DFT results

At the r2SCAN-D4//ωB97X-D3(BJ) level, the gas-phase dissociative ionization e⁻ + Zr(GeH3)(NMe2)3 → Zr(NMe2)3⁺ + GeH3 + 2 e⁻ (remark: not checked against measurements) shows a thermodynamic threshold (T = 0 K) of 7.94 eV.
According to LAK on r2SCAN geometries, an O atom (bonded to 2 Ga and 2 Zn; 3.13 Å from the defect) at an O vacancy holding two H (charge +2; as one H on metal and a hydroxyl; the missing O was bonded to 1 Ga and 3 Zn; nearest metals Zn at 1.8 Å, Zn at 1.9 Å, Ga at 2.2 Å, Zn at 2.9 Å and Ga at 3.3 Å) in amorphous In-Ga-Zn oxide (In:Ga:Zn = 1:3:2) (remark: such values missed their lab check; a learned potential made the glass) has a ¹⁷O QCC (C_Q) of 3.18 MHz.
According to DD-r2SCAN, the Al–Zn complex (Al_Si–Zn_Si) in silicon (M_tot = 1 μ_B at q = 0, M_tot = 0 μ_B at q = -1) (remark: depends on the cell's size; such values missed their lab check) has an emission linewidth at 0 K for electron capture by the 0 charge state of 0.09 eV and an emission linewidth at 0 K for hole capture by the -1 charge state of 0.05 eV.
At the HISS level, Al vacancy close to the Al0.25Ga0.75N(0001)/Al2O3 interface (d = 4.1 Å from interface 2 into Al0.25Ga0.75N, (000-1) N-face of Al0.25Ga0.75N abutting Al2O3, NN: 4 N) (remark: one site in one model; the same calculation in HSE06 missed its lab check) shows a U_eff = E(q+1) + E(q−1) − 2E(q) at q = -1 of 0.54 eV and a U_eff = E(q+1) + E(q−1) − 2E(q) at q = -2 of 0.43 eV.